Calculated properties

r2SCAN meta-GGA gives the (101̄0) face of YRh₄Ga₂Al (R3̄m, no. 166) (slab thickness = 6.2 Å) a theoretical VBM–CBM gap of 0.00 eV. PET-OMat-S (machine-learned potential) predicts that a Nb atom occupying a Hf lattice site (NbHf) in Hf₂Zr₇ (P6̄2m, no. 189) (site fraction 1/6) has a substitutional energy of 0.27 eV. SevenNet-0 (machine-learned potential) gives Zr4SnPN2 (P-6m2) a compression modulus of 152 GPa. DFT (PBEsol) predicts that Ti₂NbSn (P4/mmm, no. 123) has a mean density of states in a window of roughly ±0.4 eV centred on E_F of 0.846 states/eV per atom. r2SCAN meta-GGA gives a neutral Zr vacancy (8-fold site) in Zr10Ga3Sb3 (P-62m) (32-atom cell) a mean density of states in a window of roughly ±0.4 eV centred on E_F of 0.613 states/eV per atom. HSE06 hybrid DFT predicts that a slab model of the (100) surface of Pd₈CuIn₂ (~13 Å thick, indexed on the ordered crystal's axes) (remark: doubtful: this k-mesh is coarse for a metal) has a WF of 4.29 eV. PBEsol+DMFT gives LiLa₂FeO₆ (R3̄, no. 148) (remark: not the ground state) a largest persistent d-electron local moment in the paramagnet of 2.835 Bohr magnetons and a maximum equal-time d-shell moment of 3.102 Bohr magnetons. HSE06+D3(BJ) predicts that Se substituting for S in BSF (P21/m) (1 in 16) (remark: doubtful: it includes the strain energy of another functional's geometry) has a substitutional energy of 0.76 eV. WC predicts that NbSi₂ (P3₁12, no. 151) has a mean density of states in a window of roughly ±0.4 eV centred on E_F of 0.321 states/eV per atom. DFT (PBEsol) gives Cs2AgBiCl6 (I4/m) a theoretical smallest direct gap of 2.663 eV. vdW-DF-cx predicts that neutral H in an interstitial position (Hᵢ) in CaAu₂ (Imma, no. 74) (24-atom simulation cell, Ca-rich chemical potentials) (remark: doubtful: it includes the strain energy of another functional's geometry) has a formation energy of 0.15 eV. DFT (PBEsol) predicts that a Ta atom occupying a Nb lattice site (TaNb) in high-temperature tetragonal NbPO₅ (site fraction 1/4) has a substitutional energy of -0.56 eV. r2SCAN meta-GGA predicts that the (112̄0) face of Zr₄AsN₂S (P6̄m2, no. 187) (slab thickness = 6.8 Å) has an E_surf of 1.76 J m-2. HSE06 hybrid DFT predicts that S substituting for O (site 3 of 4) in LiYW2O8 (P2/c) (3.12% S) has an a-axis lattice constant of 4.976 Å, a unit-cell parameter b of 6.047 Å, a c of 11.15 Å, an average distance from the dopant atom to the nearest neighboring atom of 2.233 Å and a relative change in mean atomic volume of 2.555 %. HSE06 hybrid DFT predicts that a Br atom occupying an O lattice site (BrO) (site 1 of 3) in a sheet of AsO₂ (site fraction 1/16) (remark: doubtful) has an ionization energy of 7.19 eV. HSE06 hybrid DFT gives TiFeSi (Pnma) (remark: doubtful) a theoretical smallest direct gap of 0.540 eV.